First-principles data

PBEsol gives the (10-10) surface of NbMn2AlC2 in P63/mmc a surface energy of 2.11 J/m². r²SCAN predicts that the (11-20) surface of NaBaAsO4 in P3m1 has a surface energy of 0.57 J/m². r²SCAN gives ordered Sn0.5Ge0.5(100) in #58 a surface energy of 0.86 J/m². r²SCAN predicts that the (011) surface plane of zinc thiogallate (ZnGa2S4) in #74 (remark: perhaps lowered by a distortion) has a surface energy of 0.14 J/m². r2SCAN+rVV10 gives InGaSnGe2Te(001) in #51 a surface energy of 0.73 J/m². r2SCAN+rVV10 gives the (10-11) surface of Na6Cd2O2(O2)3 in R3m (remark: may be polar) a surface energy of 0.81 J/m². r²SCAN gives MnNi3Al4(10-14) in #166 a surface energy of 1.72 J/m². r²SCAN gives the (221) surface of Mn3Fe in P4/mmm a surface energy of 2.04 J/m². r2SCAN+rVV10 gives the (0001) surface of TiGeSb2S6 in P6322 a surface energy of 0.17 J/m². r²SCAN gives Pb2SbBr(0001) in #166 a surface energy of 0.22 J/m². r²SCAN gives MnFe(010) in #59 a surface energy of 2.17 J/m². r2SCAN+rVV10 predicts that BiFeMoSbO7(11-2) in #9 (remark: may be polar) has a surface energy of 0.79 J/m². r²SCAN gives the (2-1-12) surface of Zr3N in P-31m a surface energy of 1.96 J/m². r2SCAN+U gives Mn4Ta2O9(10-13) in #165 a surface energy of 1.01 J/m². r²SCAN predicts that CoNiGe(10-12) in #194 has a surface energy of 1.53 J/m². r²SCAN gives Ti5FeSb3(10-10) in #193 a surface energy of 1.12 J/m². r2SCAN+U predicts that the (102) surface plane of BiMnO(BO3) in #62 has a surface energy of 0.66 J/m². r²SCAN gives Na2Mg3Pb2(010) in #72 a surface energy of 0.43 J/m². PBEsol gives BaCoPd4(20-21) in #187 a surface energy of 1.32 J/m². r2SCAN+rVV10 predicts that the (001) surface of BiTaCl8 in Pnma has a surface energy of 0.09 J/m². r2SCAN+rVV10 predicts that CdBr2Cl3(-111) in #2 has a surface energy of 0.23 J/m². r2SCAN+rVV10 gives ZnInSbTe(10-14) in #160 a surface energy of 0.59 J/m². r²SCAN gives Pb2Ni3O9(411) in #197 a surface energy of 0.99 J/m². r2SCAN+rVV10 predicts that LaBiOSeS(001) in #129 has a surface energy of 0.31 J/m². r²SCAN predicts that Pm3Sc3Tl2C2(01-12) in #166 has a surface energy of 1.13 J/m². r²SCAN gives the (100) surface of SrAg2S2 in I41/amd (remark: may be polar) a surface energy of 0.56 J/m². r2SCAN+rVV10 predicts that the (010) surface plane of beryllium bromide (BeBr2) in #29 has a surface energy of 0.10 J/m². r²SCAN predicts that ZrNb3Fe8(110) in #122 has a surface energy of 2.63 J/m². r²SCAN gives Ba3Sn4Ge2(11-20) in #156 a surface energy of 0.56 J/m². r2SCAN+rVV10 gives Ag3CuTeS(10-2) in #11 a surface energy of 0.45 J/m². r²SCAN predicts that the (100) surface of Fr2AgBiBr6 in Fm-3m has a surface energy of 0.19 J/m². r²SCAN gives the (021) surface of TaVS6 in P-1 (remark: perhaps lowered by a distortion) a surface energy of 0.08 J/m².